Simulation summary

We ran scalar-relativistic MP2 on an isolated pair of neutral Mn and W atoms (lowest electronic state found, spin-unrestricted) (remark: unlike r2SCAN's) and found that its number of unpaired electrons (nα − nβ) at r = 0.7 Å is 1.
We ran scalar-relativistic r2SCAN on the lithium–nitrogen neutral-atom pair in isolation (spin-polarized (unrestricted), lowest state found) and found that its number of unpaired electrons (nα − nβ) at r = 0.25 Å is 0.00, its number of unpaired electrons (nα − nβ) at r = 0.3 Å is 0.00, its number of unpaired electrons (nα − nβ) at r = 0.35 Å is 0.00, its number of unpaired electrons (nα − nβ) at r = 0.4 Å is 0.00, its number of unpaired electrons (nα − nβ) at r = 0.45 Å is 0.00 and its number of unpaired electrons (nα − nβ) at r = 0.5 Å is 0.00.
When the palladium–tungsten neutral-atom pair in isolation (spin-polarized (unrestricted), lowest state found) is calculated with scalar-relativistic MP2 (remark: unlike r2SCAN's), the number of unpaired electrons (nα − nβ) at r = 1.6 Å is 2.
When the chlorine–rubidium neutral-atom pair in isolation (spin-polarized (unrestricted), lowest state found) is calculated with scalar-relativistic CCSD(T) (remark: unlike r2SCAN's), the number of unpaired electrons (nα − nβ) at r = 1.1 Å is 0.00.
When the magnesium–rhodium neutral-atom pair in isolation (spin-polarized (unrestricted), lowest state found) is calculated with scalar-relativistic ωB97M-V (remark: unlike r2SCAN's), the number of unpaired electrons (nα − nβ) at r = 0.6 Å is 3.
We ran scalar-relativistic LDA on an isolated pair of neutral Au and Pb atoms (lowest electronic state found, spin-unrestricted) (remark: unlike r2SCAN's) and found that its number of unpaired electrons (nα − nβ) at r = 1.5 Å is 1.
When the manganese–iodine neutral-atom pair in isolation (spin-polarized (unrestricted), lowest state found) is calculated with scalar-relativistic MP2 (remark: less sure, as one determinant describes the pair poorly; unlike r2SCAN's), the number of unpaired electrons (nα − nβ) at r = 2 Å is 6.
We ran scalar-relativistic r2SCAN on the strontium–tungsten neutral-atom pair in isolation (spin-polarized (unrestricted), lowest state found) and found that its number of unpaired electrons (nα − nβ) at r = 0.8 Å is 0.00, its number of unpaired electrons (nα − nβ) at r = 0.9 Å is 0.00, its number of unpaired electrons (nα − nβ) at r = 1 Å is 2, its number of unpaired electrons (nα − nβ) at r = 1.1 Å is 2, its number of unpaired electrons (nα − nβ) at r = 1.2 Å is 2 and its number of unpaired electrons (nα − nβ) at r = 1.3 Å is 2.
We ran scalar-relativistic MP2 on an isolated pair of neutral He and La atoms (lowest electronic state found, spin-unrestricted) (remark: unlike r2SCAN's) and found that its number of unpaired electrons (nα − nβ) at r = 0.1 Å is 3, its number of unpaired electrons (nα − nβ) at r = 0.15 Å is 1, its number of unpaired electrons (nα − nβ) at r = 0.2 Å is 1, its number of unpaired electrons (nα − nβ) at r = 0.3 Å is 1, its number of unpaired electrons (nα − nβ) at r = 0.5 Å is 1 and its number of unpaired electrons (nα − nβ) at r = 1.5 Å is 1.
When the molybdenum–cadmium neutral-atom pair in isolation (spin-polarized (unrestricted), lowest state found) is calculated with scalar-relativistic Hartree-Fock (remark: unlike r2SCAN's), the number of unpaired electrons (nα − nβ) at r = 0.7 Å is 4, the number of unpaired electrons (nα − nβ) at r = 0.8 Å is 4, the number of unpaired electrons (nα − nβ) at r = 0.9 Å is 4, the number of unpaired electrons (nα − nβ) at r = 1.3 Å is 4, the number of unpaired electrons (nα − nβ) at r = 1.5 Å is 6 and the number of unpaired electrons (nα − nβ) at r = 1.6 Å is 6.
We ran scalar-relativistic CCSD(T) on an isolated pair of neutral C and Pd atoms (lowest electronic state found, spin-unrestricted) (remark: unlike r2SCAN's) and found that its number of unpaired electrons (nα − nβ) at r = 0.6 Å is 0.00.
When the manganese–platinum neutral-atom pair in isolation (spin-polarized (unrestricted), lowest state found) is calculated with scalar-relativistic Hartree-Fock (remark: unlike r2SCAN's), the number of unpaired electrons (nα − nβ) at r = 1.2 Å is 3 and the number of unpaired electrons (nα − nβ) at r = 1.3 Å is 3.
When the nitrogen–yttrium neutral-atom pair in isolation (spin-polarized (unrestricted), lowest state found) is calculated with scalar-relativistic PBE0 (remark: unlike r2SCAN's), the number of unpaired electrons (nα − nβ) at r = 0.8 Å is 0.00.
When the sodium–cesium neutral-atom pair in isolation (spin-polarized (unrestricted), lowest state found) is calculated with scalar-relativistic r2SCAN, the number of unpaired electrons (nα − nβ) at r = 2 Å is 0.00, the number of unpaired electrons (nα − nβ) at r = 2.2 Å is 0.00, the number of unpaired electrons (nα − nβ) at r = 2.4 Å is 0.00, the number of unpaired electrons (nα − nβ) at r = 2.6 Å is 0.00, the number of unpaired electrons (nα − nβ) at r = 2.8 Å is 0.00 and the number of unpaired electrons (nα − nβ) at r = 3 Å is 0.00.
We ran scalar-relativistic r2SCAN on an isolated pair of neutral Ru and Cs atoms (lowest electronic state found, spin-unrestricted) and found that its number of unpaired electrons (nα − nβ) at r = 0.35 Å is 1, its number of unpaired electrons (nα − nβ) at r = 0.4 Å is 1, its number of unpaired electrons (nα − nβ) at r = 0.45 Å is 1, its number of unpaired electrons (nα − nβ) at r = 0.5 Å is 1, its number of unpaired electrons (nα − nβ) at r = 0.6 Å is 1 and its number of unpaired electrons (nα − nβ) at r = 0.7 Å is 1.
When an isolated pair of neutral Ca and Cr atoms (lowest electronic state found, spin-unrestricted) is calculated with scalar-relativistic ωB97M-V (remark: unlike r2SCAN's), the number of unpaired electrons (nα − nβ) at r = 1.1 Å is 2, the number of unpaired electrons (nα − nβ) at r = 1.2 Å is 2, the number of unpaired electrons (nα − nβ) at r = 1.3 Å is 2, the number of unpaired electrons (nα − nβ) at r = 1.4 Å is 2, the number of unpaired electrons (nα − nβ) at r = 1.5 Å is 2 and the number of unpaired electrons (nα − nβ) at r = 1.6 Å is 2.